Calculations on gallium(III) oxide in #148 (-2.4% [0001] uniaxial strain) with GFN1-xTB (tight binding) yield an energy difference ΔE with respect to the unstrained lattice of 2.897 meV/atom and a uniaxial normal stress (compression negative) of -3.589 GPa.
Calculations on Nb2O6PbSr in #123 (+2% [001] uniaxial strain) with PET-MAD-S 1.6 (machine-learned potential) yield an energy difference ΔE with respect to the unstrained lattice of 4.683 meV/atom and a uniaxial normal stress (compression negative) of 5.472 GPa.